{"formula": "YZr4Ru5", "sg": "P4/mmm", "case": "(101) slab, d_slab = 9.6 Å", "xc": "HISS", "calculated band gap [eV]": 0.00}
{"formula": "SrCa2Te3", "sg": "P-3m1", "case": "Se-for-Te substitution (next to 3 Ca and 3 Sr), substituted fraction x = 1/12", "xc": "HSE06", "remark": "doubtful: it includes the strain energy of another functional's geometry", "substitution energy [eV]": -0.54}
{"formula": "MgV2O6", "sg": "C2/c", "case": "(001) slab, d_slab = 10.8 Å", "xc": "r²SCAN", "average nearest-neighbor distance ⟨d_NN⟩ [Å]": 1.706, "slab thickness between the outermost nuclei [Å]": 10.96, "minimum distance between any two atoms [Å]": 1.577}
{"formula": "Zr4Sn4Fe2CoNi", "sg": "P4", "xc": "PBEsol", "DOS within ~0.4 eV of E_F [states/eV per atom]": 0.731, "spin polarization around the Fermi energy [%]": -26.90, "maximum spin magnetic moment on a single atom [μ_B]": 1.072, "ΔE_mix vs. P4212 Zr2Sn2FeCo and P4212 Zr2Sn2FeNi [meV atom⁻¹]": -0.190}